MACE-MPA-0 (machine-learned potential) run on SrPbNb2O6 (strontium lead niobium oxide) in P4/mmm finished: softest optical mode frequency at q = 0 (negative if unstable) = 24.33 cm^-1
DFT (PBEsol) run on GaAl2P3 in P3m1, -0.5% biaxial strain in the (11-20) plane finished: out-of-plane strain ε⊥ for the (11-20) orientation = 0.317 %
DFT (r2SCAN) run on hcp lithium metal in P6_3/mmc, +3.6% biaxial strain parallel to (11-20) (remark: without LO-TO splitting) finished: highest optical phonon frequency at Γ = 292 cm^-1
DFT (r2SCAN) run on ZrTa7C8 (zirconium tantalum carbide) in P2/m, at 7.5 GPa finished: lattice constant a = 5.463 Å, lattice constant b = 3.156 Å, lattice parameter c = 10.46 Å, density ρ = 13.59 g/cc, average nearest-neighbor distance = 2.218 Å, shortest Ta–neighbor distance in the first coordination shell = 2.200 Å
rSCAN run on ordered HfS0.5Se1.5, 2D sheet finished: ionisation energy = 6.1 eV
DFT (PBE) run on ZrPbNSb in P3m1 finished: lattice constant a = 3.505 Å, lattice parameter c = 9.137 Å, density ρ = 7.417 g/cc, average nearest-neighbor distance = 2.482 Å
GLLB-SC run on Ca3AsPO8 in R3m, +3% uniaxial strain along [11-20] finished: computed smallest valence-to-conduction band gap at the same k-point = 7.412 eV
DFT (PBEsol) run on Li2TaNbO6 (lithium tantalum niobium oxide) in C2, uniaxial strain ∥ [001]: +3%, transverse dimensions constant finished: computed electronic band gap = 3.9 eV
DFT-LDA run on TiSi3O8 in R3m finished: lattice constant a = 5.351 Å, lattice parameter c = 26.82 Å, density ρ = 1.948 g/cc, average nearest-neighbor distance = 1.622 Å, shortest Si–neighbor distance in the first coordination shell = 1.598 Å, longest Si bond length in the first coordination shell = 1.625 Å
DFT (r2SCAN) run on SnWO5 (tin tungsten oxide) in Cc finished: volume per atom = 12 Å3/atom
PBE+U run on Gd2Rh3Si5 (gadolinium rhodium silicide) in Ibam finished: maximum spin magnetic moment on a single atom = 6.900 Bohr magnetons
r²SCAN+rVV10 run on TaTiSiGe in Pmmm (remark: doubtful: it includes the strain energy of another functional's geometry) finished: E_form = -0.3 eV atom⁻¹
DFT (PBEsol) run on Ba3Ti2O7 in Fmm2 finished: lattice constant a = 5.642 Å, lattice constant b = 21.11 Å, lattice parameter c = 5.648 Å, density ρ = 6.119 g/cc, average nearest-neighbor distance = 2.133 Å
DFT (PBE) run on CdZn2O3 (cadmium zinc oxide) in Imm2, -0.75% biaxial strain parallel to (100) finished: volume per atom = 14 Å3/atom
MACE-MPA-0+D3(BJ) (machine-learned potential) run on MgZn5O6 in R3, -3% biaxial strain in the (10-10) plane finished: E_strain = 10.88 meV per atom, mean in-plane stress (negative in compression) = -4.469 GPa
rev-vdW-DF2 run on BaCaHf2O6 (barium calcium hafnium oxide) in P4/mmm (remark: doubtful) finished: directional harmonic mean hole mass ⟨1/mh*⟩⁻¹ = 1.266 m_e